chd(ads) → cyclo[CH₂CHCHCHCHCH](ads) + H(ads) on C₆H₆-precovered Mo(110) (1.7 C₆H₆ per nm²), 1.75 nm² cell, chd: 1,3-cyclohexadiene by r2SCAN+rVV10//rev-vdW-DF2 (remark: the same calculation in rev-vdW-DF2 missed its lab check on clean surfaces' barriers; any barrier to entering the layer is left out) => apparent activation barrier, referenced to the gas-phase reactant -2.53 eV
reaction Ru(CH2CHCH2)2(cod)* → Ru(cyclo[CCH2CH2CHCHCH2CH2CH])(CH2CHCH2)2* + H* on Ru(0001) precovered with 1.9 CH2CHCH2 per nm², 1.59 nm² cell, cod: 1,5-cyclooctadiene by RPBE//rev-vdW-DF2 (remark: the barrier may be too high, as the path starts above the reactants' lowest state; any barrier to entering the layer is left out) => apparent activation barrier, referenced to the gas-phase reactant 3.09 eV